Simulation summary

compound & space group & method & result \\
\hline
Ac$_{2}$CoSnO$_{6}$ & C2/m, no. 12 & HSE06 hybrid DFT & calculated band gap E$_{g}$ 3.9 eV \\
Rb$_{2}$(SH)Br & P2$_{1}$/m, no. 11 & r2SCAN+rVV10 & bromine 4p occupation number per atom 5.8; mean energy of the filled bromine 4p states measured from the valence band edge -1.35 eV \\
Cs$_{2}$USCl$_{5}$ & I4mm, no. 107 & r2SCAN+U & separation of the two highest valence bands in the VBM spin channel 0.00 eV \\
CeVSbO$_{6}$ & P-31c, no. 163 & HSE06 hybrid DFT & highest V on-site moment magnitude within atom-centered spheres 1.48 μB; highest Ce on-site moment magnitude within atom-centered spheres 0.12 μB \\
Cr$_{3}$NiB$_{2}$ & Fmm2, no. 42 & r2SCAN meta-GGA & normalized volume derivative of the magnetic moment, (V/M)(dM/dV) 4.58; bulk modulus 239 GPa \\
Co4RhAl5 & P4/mmm & r2SCAN meta-GGA & normalized volume derivative of the magnetic moment, (V/M)(dM/dV) 3.32; bulk modulus 188 GPa \\
K$_{3}$Sb$_{4}$O$_{10}$(BO$_{3}$) & P-1, no. 2 & r2SCAN meta-GGA & m*$_{DOS}$ (electrons) 0.44 m₀; effective DOS N$_{c}$ (T = 300 K) 7.2e+18 cm⁻³; splitting between the lowest and second-lowest conduction bands 0.67 eV; hole effective mass m$_{p}$* 9.7 m₀; hole density-of-states effective mass 9.6 m₀; VB effective density of states at 300 K 7.4e+20 cm⁻³ \\
CuMnCr$_{2}$O$_{6}$ & P1, no. 1 & r2SCAN+U & copper 3d occupation number per atom 9.2; mean energy of the filled copper 3d states measured from the valence band edge -4.05 eV; manganese 3d occupation number per atom 4.8; mean energy of the filled manganese 3d states measured from the valence band edge -4.81 eV; chromium 3d occupation number per atom 4.1; mean energy of the filled chromium 3d states measured from the valence band edge -2.69 eV \\
La$_{2}$NiIr$_{3}$Sb$_{4}$ & P-4m2, no. 115 & r2SCAN meta-GGA & electric field gradient V$_{zz}$ at La -2.74 ×10²¹ V/m²; η$_{Q}$(La) 0.70; La NQCC (absolute value) 13.6 MHz; frequency of the uppermost La NQR line 2.77 MHz; electric field gradient V$_{zz}$ at Ni 0.44 ×10²¹ V/m²; η$_{Q}$(Ni) 0.00 \\
CaY$_{2}$Ru & P4/mmm, no. 123 & r2SCAN meta-GGA & mean Bader basin volume V$_{Bader}$ of Ca 21.9 Å³; mean Bader basin volume V$_{Bader}$ of Y 28.1 Å³; mean Bader basin volume V$_{Bader}$ of Ru 34.0 Å³ \\
Na$_{2}$Pb$_{3}$Br$_{8}$ & C2/m, no. 12 & HSE06 hybrid DFT & calculated E$_{g}$^dir 3.81 eV; calculated E$_{gap}$ with SO coupling 3.25 eV; calculated SOC-corrected minimum direct gap 3.25 eV \\
La$_{3}$Zn$_{8}$Ga$_{3}$ & C2/m, no. 12 & r2SCAN meta-GGA & gallium 4s occupation number per atom 1.4; centre of gravity of the occupied Ga 4s states with respect to the Fermi energy -6.37 eV; gallium 4p occupation number per atom 2.9; centre of gravity of the occupied Ga 4p states with respect to the Fermi energy -2.35 eV \\